Task: estimate the RPBE//rev-vdW-DF2 result for SiH3OH adsorbed on Mo(111) (remark: the same calculation in rev-vdW-DF2 missed its lab check on binding energies).
Answer: Gibbs free energy change on adsorption (harmonic) at 200 °C and 10 Pa 0.10 eV, Gibbs free energy change on adsorption (harmonic) at 300 °C and 10 Pa 0.35 eV and Gibbs free energy change on adsorption (harmonic) at 400 °C and 10 Pa 0.60 eV